Calculated properties

At the HSE06 on r²SCAN geometries level, an In atom (neighbours O at 2.07, 2.13, 2.19, 2.20, 2.20 and 2.45 Å; nearest metal Zn at 2.93 Å; 4.3 Å from the defect) at interstitial H (charge 0; as H on metal; nearest metals Zn at 1.8 Å, Zn at 2.0 Å, In at 2.3 Å, Ga at 2.7 Å and Ga at 3.1 Å) in a-InGaZnO4 obtained at a quenching rate of 270 K ps⁻¹ (remark: a learned potential made the glass; this form is never the stable one in HSE06) shows an atomic s spin population ρ_s in the PAW sphere of -0.002 electrons, an atomic p spin population (PAW sphere) of 0.000 electrons and a spin-up minus spin-down d occupation in the atom's PAW sphere of 0.003 electrons.